Simulation summary

formula  symmetry  case  functional  remark  result  experiment
hcp Zn  P6₃/mmc, hexagonal  (0001)-plane biaxial strain: +2.4%, cell clamped out of plane  DFT-r2SCAN  -  ⟨vF⟩ 13.39 10⁵ m/s; orientationally averaged unscreened plasma frequency 9.067 eV; Drude plasma frequency for light polarized in the basal plane 7.979 eV; ωp ∥ c 10.92 eV; bulk resistivity × MFP, directional mean 9.184 10⁻¹⁶ Ω m²; ρλ perpendicular to the c-axis 10.93 10⁻¹⁶ Ω m²  unstrained Zn (P63/mmc): plasma energy 10 eV
auricupride (AuCu₃)  -  -  DFT-PBEsol  doubtful  ⟨vF⟩ 8.247 10⁵ m/s  -
TaSi  Pm3̄m, cubic  -  DFT-r2SCAN  doubtful  ⟨vF⟩ 5.095 10⁵ m/s  -
β-LiAl  -  external pressure of 15 GPa  RPBE  -  ⟨vF⟩ 5.165 10⁵ m/s  -
RuIr  P6̄m2, hexagonal  -  DFT-PBEsol  doubtful  ⟨vF⟩ 5.544 10⁵ m/s  -
hexagonal close-packed Re  -  under biaxial strain of +2.4% in the (0001) plane  revPBE  doubtful  ⟨vF⟩ 4.472 10⁵ m/s  -
D022 VAl3  I4/mmm  +4.5% uniaxial strain along [110], other dimensions held  DFT-PBE  -  ⟨vF⟩ 2.028 10⁵ m/s  -
LaTe  P6₃/mmc, hexagonal  -  DFT-PBEsol  -  ⟨vF⟩ 3.806 10⁵ m/s; Voigt–Reuss–Hill shear modulus 25.56 GPa; Hill-averaged Young's modulus 66.97 GPa; stiffness matrix element C11 72.81 GPa; stiffness matrix element C12 41.26 GPa; stiffness matrix element C13 54.18 GPa  -